Simulation summary

cyclo-C(CH2CH3)CH(O)CHCHCHCH adsorbed on Ru(10-15) / optB88-vdW//rev-vdW-DF2 (remark: the same calculation in rev-vdW-DF2 missed its lab check) / energy of formation from CH4(g), H2O(g) and H2(g): 5.48 eV
Ta(NH)Cl2_ad on N-term. ε-TaN(10-11) / rev-vdW-DF2 (remark: this method missed its lab check; some starts fell apart, so it may be short-lived) / formation energy w.r.t. Ta(s) + HCl(g) + NH3(g) + H2(g): -5.67 eV
atomic C adsorbed on Si-terminated TiSi(210) (axes b < c < a) / optB88-vdW//rev-vdW-DF2 (remark: the same calculation in rev-vdW-DF2 missed its lab check; the surface itself rearranges) / E_form using CH4 gas and H2 gas as references: 2.09 eV
AlHF adsorbed on the (110) facet of Al3Ti with Al as the terminating layer / RPBE//rev-vdW-DF2 (remark: the same calculation in rev-vdW-DF2 missed its lab check) / energy of formation from Al(s) and HF(g): -1.71 eV
tetragonal Ta4N3 (space group I4/mmm), neutral tantalum vacancy (V_{Ta}), alloy with ordered site occupancies / DFT-r2SCAN (remark: not checked against measurements) / defect formation energy with the Ta chemical potential set to bulk Ta: 0.65 eV
CoHCl on Co(0001) / r²SCAN+rVV10//rev-vdW-DF2 (remark: the same calculation in rev-vdW-DF2 missed its lab check) / energy of formation from Co(s) and HCl(g): -1.01 eV
CH2NH2 adsorbed on Al/Sc-terminated Al3Sc(111) / rev-vdW-DF2 (remark: this method missed its lab check) / energy of formation from CH4(g), NH3(g) and H2(g): 0.45 eV
BN on Ni-terminated δ-Ni2Si(100), axes b < a < c / rev-vdW-DF2 (remark: this method missed its lab check) / energy of formation from BH3(g), NH3(g) and H2(g): -0.70 eV